PBEsol gives substitutional platinum on the nickel site (Pt(Ni)) (next to 2 Co, 9 Fe and 3 Ni) in trigonal CoNi2Fe3 (space group P3m1) (8.33% Pt doping) an a-axis length of 3.959 Å, a unit cell dimension c of 4.875 Å, a mean distance between the dopant and its 14 nearest neighbours of 2.628 Å and a ΔV/V (per-atom volumes) of 1.567 %.
r2SCAN+D3(BJ) gives substitutional arsenic on the selenium site (As(Se)) (site 1 of 3) in trigonal In3GaTeSe3 (space group P3m1) (1/12 substitution) an a-axis length of 4.034 Å, a unit cell dimension c of 16.85 Å, a mean distance between the dopant and its 3 nearest neighbours of 2.473 Å and a ΔV/V (per-atom volumes) of -0.988 %.